| crystal | symmetry | method | remark | energy of mixing from Ca2VO4 and Zn2VO4 in the Fd-3m structure [meV/atom] |
|---|---|---|---|---|
| Ca3ZnV2O8 | R-3m | r²SCAN | doubtful: the cell and its end members may not have kept one structure | 20.19 |